First-principles data

Crystal & Space group & Case & Method & Remark & Result \\
\hline
Y3Zn2Ga & - & (110) film, about 8 Å thick & DFT-PBEsol & - & work function 3.67 eV \\
SiTe & Cmc21 & sheet, 1 layer & rev-vdW-DF2 & - & calculated smallest direct gap 0.221 eV \\
K2SCl4Br2 & I4/m & (101) surface, 5.7 Å film & hybrid DFT (HSE06) & - & surface energy 0.06 J/m² \\
SiSn & I213 & - & r2SCAN+SOC & doubtful: it includes the strain energy of another functional's geometry & formation energy 0.38 eV per atom \\
Mg$_3$O$_4$Zn & P-43m & point defect Cu$_{Zn}$, site fraction 1/4 & mTASK & - & net spin moment of the cell 0.996 μB; largest spin moment on one atom 0.665 μB \\
C$_3$Nb$_2$V$_2$(110) surface & C2/m & 8.7 Å thick layer & DFT (r2SCAN) & - & surface energy 3.18 J/m² \\
alpha-CTa$_2$ & P-3m1 & point defect Cl$_{C}$, with 11.1% chlorine & DFT (r2SCAN) & - & lattice constant a 3.143 Å; lattice constant c 4.955 Å; mean distance from the doped site to its 6 nearest neighbours 2.354 Å; change in volume per atom 2.359 % \\
BaTiO3 & Amm2 & As substituting for O (next to 2 Ti), 1 in 24 & hybrid DFT (HSE06) & doubtful: the cells may differ in a second way, such as a distortion that only some of them made, so their differences needn't come from the stated change & lattice constant a 4.042 Å; lattice constant b 5.802 Å; lattice constant c 5.890 Å \\
Al$_7$Rh$_2$Ru$_5$ & P2/m & point defect Cu$_{Ru}$ (site 2 of 3), site fraction 1/10 & DFT (LDA) & - & density of states within about 0.4 eV of the Fermi level 0.529 states/eV per atom \\
γ-As$_2$Rh$_2$Sr(101) surface & - & 7.6 Å thick layer & DFT (r2SCAN) & - & calculated band gap 0.00 eV \\
Ca$_{12}$EuSr & R-3 & - & MACE-MPA-0 (machine-learned potential) & - & elastic constant C44 7.35 GPa; highest zone-centre vibration of the computed cell 155.6 cm⁻¹; energy of mixing from EuCa6 and SrCa6 in the R-3 structure 1.857 meV/atom; Poisson's ratio (Hill average) 0.300; longitudinal speed of sound in a polycrystal 3.668 km/s; transverse speed of sound in a polycrystal 1.960 km/s \\
MgWRh6 & P4/mmm & Ca substituting for Mg, 1 in 4 & hybrid DFT (HSE06) & - & density of states within about 0.4 eV of the Fermi level 0.537 states/eV per atom \\